a-Ga<sub>2</sub>O<sub>3</sub>, H atom (neighbours Ga at 1.78 Å (which has 4 O), Ga at 1.78 Å (4 O); nearest O at 2.57 and 2.58 Å) at an O vacancy holding one H (charge +1; as H on metal; the missing O was bonded to 3 Ga; nearest metals Ga at 1.8 Å, Ga at 2.2 Å, Ga at 2.3 Å, Ga at 3.1 Å and Ga at 3.6 Å) by r2SCAN (remark: such values missed their lab check, which had only other elements; a learned potential made the glass) -> quadrupolar coupling C_Q(²H) 0.065 MHz, EFG asymmetry parameter η 0.18
Si<sub>2</sub>H<sub>6</sub>* dissociation into SiH<sub>3</sub>SiH<sub>2</sub>* and H* on Si-terminated TaSi<sub>2</sub>(10-12) with 7.9 preadsorbed Br atoms per nm², surface cell area 1.53 nm² by harmonic transition-state theory on rev-vdW-DF2 (remark: this method missed its lab check on clean surfaces' barriers; the surface itself rearranges; it may split as it lands; the layer has a lower arrangement that the search missed; the saddle has no imaginary mode on a rigid slab; the layer rearranges into a higher form than its reference, and a lower one may exist; may include a further rebuilding of the surface; DFT didn't follow the whole path) -> log10 of the forward rate coefficient in s⁻¹ at 200 °C -0.5, log10 of the forward rate coefficient in s⁻¹ at 300 °C 1.4, log10 of the forward rate coefficient in s⁻¹ at 400 °C 2.7
adsorbate-free Mo(110), one impact of a neutral 25 eV Kr atom, perpendicular incidence, nominal impact point 0.1 Å from the topmost Mo, incidence axis 0.10 Å from Mo in the top layer and 1.47 Å from Mo 2.1 Å below that layer, T<sub>s</sub> = 0 K by r²SCAN molecular dynamics (remark: one trajectory, not a mean) -> kinetic energy of the remaining atoms at the end of the simulation (702 fs) 4.23 eV, end-of-run PE gain (after 702 fs) 6.64 eV, time-integrated power lost through damping to the surrounding solid at the end of the 702 fs trajectory 12.94 eV
substitutional Ga on an Hf site near the amorphous HfO<sub>2</sub>/amorphous In<sub>3</sub>GaZn<sub>2</sub>O<sub>8</sub> interface, within a-HfO<sub>2</sub>, 2.0 Å beyond interface 2, first shell of 7 O by HSE06 (remark: one site in one model; a metastable level; involves a charge at which the stack's own anions bond to each other; this method missed its lab check; includes rebonding) -> ΔQ (+1/0) 15.5 amu^½ Å
zinc blende Si<sub>0.5</sub>Ge<sub>0.5</sub>, carbon–hydrogen defect pair (C<sub>Si</sub>–H<sub>i</sub>), an ordered alloy, charge 0, C3v symmetry, local vibrational mode: the 3rd highest of 4, 2-fold degenerate by r2SCAN -> kinetic energy distribution (KED) fraction for the C atom in the defect 0.85, kinetic energy distribution (KED) fraction for the H atom in the defect 0.06, maximum kinetic energy distribution (KED) fraction among the 3 germanium atoms 2.06 Å from the defect's carbon 0.03, squared amplitude of the normalized mass-weighted eigenvector on a Ge atom 2.06 Å from the defect C, 2nd largest of 3 such values 0.03, fraction of the mode's kinetic energy on a Ge atom 2.06 Å from the defect's C atom (3rd largest fraction among 3 such atoms) 0.03
amorphous ternary oxide containing gallium and zinc in a mole ratio of 1 to 5, O atom (bonded to 4 Zn at 1.98 to 2.05 Å), defect-free, melt-quenched sample 3 by r2SCAN (remark: such values missed their lab check; a learned potential made the glass) -> ¹⁷O quadrupole coupling constant (C_Q) -1.74 MHz, EFG asymmetry parameter η 0.42
clean NiSi(010) surface (indexed in Pnma with b as the shortest axis), Cl atom (bonded to Si) of intact adsorbed SiMe2Cl2, at a coverage of 0.89/nm² by RPBE ΔSCF on r²SCAN+rVV10 geometries (remark: its lab check passed, but had no case like this; the thin slab distorts; the surface is metastable, as it has a lower form; at best metastable, as a reacted form is lower) -> Cl 2p3/2 core-level binding energy relative to E<sub>F</sub> (calibrated against one experimental peak) 200.38 eV
cubic gallium phosphide, nitrogen–hydrogen defect pair (N<sub>P</sub>–H<sub>i</sub>), charge -1, atom: Ga with 1 H at 1.78 Å, 1 N at 2.08 Å and 3 P at 2.41 to 2.55 Å, 1.8 Å from the defect by HSE06 ΔSCF on r²SCAN geometries (remark: such values missed their lab check, which had only other elements; one k-point can split like atoms by about 0.3 eV) -> change in gallium 2p binding energy from its perfect-crystal value -0.38 eV